DFT results

PET-MAD-S 1.6 (machine-learned potential) run on ordered In0.625Ga0.375 (Pmmm, #47), +2.25% shear strain between [001] and [010] finished: strain energy = 0.260 meV per atom, shear stress = 0.133 GPa
r²SCAN run on ordered In0.5Al1.5O3 (R3, #146) finished: mean atomic volume = 9.4 Å³ per atom
PET-MAD-S 1.6 (machine-learned potential) run on ordered AlP0.75As0.25 (Pmm2, #25) finished: elastic Debye temperature θD = 490.7 K
PBEsol run on HfSnSi2O8 (P3m1, #156), on the lattice of SnGeSi2O8 finished: CBM effective mass = 0.76 mₑ
GW (G0W0@PBEsol) run on Ga3PAs2 (P3m1), -0.75% biaxial strain in the (0001) plane finished: calculated min. direct gap = 1.289 eV
RPBE run on Zn2SnO3 (Cm, #8) finished: formation energy = -1.16 eV/atom
PBEsol run on ordered Sn0.5Ge0.5Te (R3m, #160), +2% biaxial strain in the (0001) plane finished: calculated min. direct gap = 0.286 eV
rVV10 run on rock-salt magnesia finished: direction-averaged hole mass mh (harmonic mean) = 0.855 mₑ
r²SCAN run on PdK2C2 (P-3m1, #164), -1.5% biaxial strain in the (10-10) plane (remark: doubtful) finished: direction-averaged hole mass mh (harmonic mean) = 0.695 mₑ
PBE run on HAuO2 (Pmn21, #31) finished: mean atomic volume = 13.2 Å³ per atom
r²SCAN run on ordered Sn0.5Ge0.25Si0.25O2 (Imm2, #44) finished: mean atomic volume = 10.4 Å³ per atom
PBEsol run on Mn2Pt3Ni3 (P4mm), +2% uniaxial strain along [100] finished: calculated bandgap energy = 0.00 eV
HSEsol run on Ge2SeS, sheet finished: E_vac − E_CBM = 3.09 eV
PBE run on niobia (Pmmn, #59) finished: formation energy = -2.64 eV/atom; vs expt.: Nb2O5 (phase not stated): formation enthalpy = -463.2 kcal/mol (298 K)
MACE-MPA-0 (machine-learned potential) run on yttrium orthoscandate (Pm-3m, #221) finished: formation energy = -3.21 eV/atom
PBE+D3(BJ) run on WTaSe2Te2 (P3m1, #156), -0.75% biaxial strain in the (0001) plane (remark: doubtful) finished: N(E) within ~0.4 eV of EF = 0.476 states/eV per atom